Calculated properties

With DFT (r2SCAN), we obtain for AcHgIO₆ (space group P312, #149) ((0001) plane strained biaxially by +3%) a static k value of 20.1. With DFT (r2SCAN), we obtain for K2H6PbO6 (space group R-3) a static k value of 7.3. Calculations on NaScTe₂ (space group P3̄m1, #164) with DFT (PBEsol) (remark: doubtful) yield a static k value of 20.0. With DFT (r2SCAN), we obtain for Ba₃MoO₆ (space group C2/m, #12) ((010) plane strained biaxially by +2%) (remark: doubtful: two programs disagree under PBEsol) a static k value of 40.9.